{"compound": "tetragonal Sr2HfSnO6", "space_group": "P4/mmm", "system": "at a pressure of 8 GPa", "method": "DFT (PBE)", "(V − V0)/V0 [%]": -4.572}
{"compound": "SrCeH6", "space_group": "R-3m", "system": "+1.12% shear strain between [0001] and [1-100]", "method": "DFT (PBEsol)", "average nearest-neighbour interatomic distance [Å]": 2.119, "distance from cerium to the closest atom in its first coordination shell [Å]": 2.242, "maximum distance from Ce to its first-shell neighbors [Å]": 2.467}
{"compound": "Li2NbBiO6", "space_group": "R3", "system": "R3 order with 40% unlike pairs", "method": "DFT (PBEsol)", "theoretical density [g/cm3]": 5.735, "average nearest-neighbour interatomic distance [Å]": 1.956, "unit-cell edge length a [Å]": 5.365, "lattice parameter c [Å]": 28.70}
{"compound": "β-Sn3N4", "space_group": "P63/m", "method": "DFT (PBE)", "remark": "doubtful: the gap is so narrow that the bands may be inverted", "CBM effective mass [mₑ]": 0.08}
{"compound": "LuRe6Sn6", "space_group": "P6/mmm", "method": "PET-OMAD-S (machine-learned potential)", "V/N [Å³ per atom]": 18.4}
{"compound": "4H-tin(IV) sulfide", "method": "GLLB-SC", "orientationally averaged effective hole mass (harmonic average) [mₑ]": 1.608}
{"compound": "SnZrSi2O8", "space_group": "I-4m2", "method": "DFT (PBEsol)", "Debye characteristic temperature from elastic data [K]": 653.0}
{"compound": "cubic Al3Zn", "space_group": "Pm-3m", "method": "SevenNet-l3i5 (machine-learned potential)", "lowest zone-center optical phonon frequency (negative if imaginary) [cm-1]": 81.73}
{"compound": "pyrochlore lutetium titanate", "method": "MACE-MPA-0 (machine-learned potential)", "longitudinal wave velocity of the polycrystalline aggregate [km s⁻¹]": 6.714, "speed of sound (shear waves, polycrystal) [km s⁻¹]": 3.692, "Debye characteristic temperature from elastic data [K]": 543.2}
{"compound": "NaCl-type silver(I) iodide", "system": "(001)-plane biaxial strain: +1.6%, cell clamped out of plane", "method": "PET-OMAD-S+D3(BJ) (machine-learned potential)", "strain energy [meV per atom]": 5.005, "average in-plane normal stress (+ tensile, − compressive) [GPa]": 1.853}
{"compound": "rhombohedral Ti4C3", "space_group": "R-3m", "system": "under biaxial strain of -1.5% in the (10-10) plane", "method": "DFT-LDA", "DOS within ~0.2 eV of EF [states/eV per atom]": 0.716}
{"compound": "monoclinic SnZnS2", "space_group": "Pm", "method": "r2SCANh", "remark": "doubtful: the step to a band edge, which was taken from another method's bands, may not hold here", "calculated E_gap [eV]": 0.42}
{"compound": "wolframite-type ScNbO4", "space_group": "P2/c", "system": "+2% biaxial strain in the (001) plane", "method": "r2SCAN meta-GGA", "out-of-plane strain normal to (001) [%]": -1.692}
{"compound": "rhombohedral Hg2PF", "space_group": "R3m", "method": "SevenNet-l3i5 (machine-learned potential)", "G_VRH [GPa]": 6.17, "E_Hill [GPa]": 17.67, "elastic stiffness constant C11 [GPa]": 68.27, "elastic stiffness constant C12 [GPa]": 53.57, "elastic stiffness constant C13 [GPa]": 26.99, "elastic stiffness constant C33 [GPa]": 49.57}
{"compound": "α-pentatantalum trisilicide", "space_group": "I4/mcm", "system": "under biaxial strain of -0.8% in the (001) plane", "method": "r2SCAN meta-GGA", "DOS within ~0.4 eV of EF [states/eV per atom]": 0.351, "strain energy [meV per atom]": 2.974, "average in-plane normal stress (+ tensile, − compressive) [GPa]": -3.725}
{"compound": "hexagonal WMoS2Te2", "space_group": "P-6m2", "system": "-3% [1-100] uniaxial strain", "method": "DFT-LDA", "strain energy [meV per atom]": 11.86, "uniaxial tensile stress (negative in compression) [GPa]": -6.212}